Calculated properties

- HfSe6TiZr (P3m1, #156): PBE+D3(BJ) a-axis lattice constant 3.651 Å, cell parameter along the c axis 17.89 Å
- MgAl2 (I4/mmm): DFT-r2SCAN a-axis lattice constant 2.946 Å, cell parameter along the c axis 12.32 Å
- AgCuZn (Imma): DFT-PBEsol a-axis lattice constant 4.826 Å, cell length b 5.436 Å, cell parameter along the c axis 6.971 Å, crystal density 8.601 g/cm³, mean NN distance 2.566 Å, mean Zn–neighbor distance (16 nearest neighbors) 3.008 Å
- Tl2SiF6 (Fm-3m): DFT-PBEsol a-axis lattice constant 8.427 Å [experiment: a = 8.6 Å (J1_1 (K2PtCl6 type), diffraction)]
- PdRb2Te2 (Immm, #71): DFT (LDA) a-axis lattice constant 3.981 Å, cell length b 7.854 Å, cell parameter along the c axis 10.45 Å, crystal density 5.413 g/cm³, mean NN distance 3.005 Å, minimum atomic pair distance r_min 2.623 Å
- Pt8GeSi7 (Pm), As substituting for Si (site 2 of 7), 7.14% As: DFT-PBEsol a-axis lattice constant 5.944 Å, cell length b 3.629 Å, cell parameter along the c axis 11.28 Å, ⟨d⟩ from the doped site to its 8 NNs 2.704 Å, ΔV_atom/V_atom 1.029 %
- BaBr6Th (Pmma, #51): rVV10 (remark: doubtful: this method may have relaxed the cell to another structure than the given one) a-axis lattice constant 9.508 Å, cell length b 4.592 Å, cell parameter along the c axis 11.61 Å
- ordered GeS0.25Se0.625Te0.125 (Pm, #6), P replacing Se (site 5 of 5), with 10% phosphorus: rev-vdW-DF2 a-axis lattice constant 8.747 Å, cell length b 3.838 Å, cell parameter along the c axis 10.96 Å, ⟨d⟩ from the doped site to its 3 NNs 2.448 Å, ΔV_atom/V_atom -1.955 %
- Hf3O (R-3c), F substituting for O, 1 in 8: DFT-PBE a-axis lattice constant 5.616 Å, cell parameter along the c axis 15.41 Å, ⟨d⟩ from the doped site to its 6 NNs 2.347 Å, ΔV_atom/V_atom 0.695 %
- GeS (R3m, #160): DFT-PBEsol a-axis lattice constant 3.760 Å, cell parameter along the c axis 9.405 Å
- BaPtSb3 (Fmm2, #42): DFT-PBE a-axis lattice constant 7.471 Å, cell length b 7.482 Å, cell parameter along the c axis 10.23 Å, crystal density 8.103 g/cm³, mean NN distance 2.910 Å, mean Ba–neighbor distance (18 nearest neighbors) 3.824 Å
- MoSe2Te2Zr (Pm, #6): r²SCAN+rVV10 a-axis lattice constant 6.452 Å, cell length b 3.257 Å, cell parameter along the c axis 7.537 Å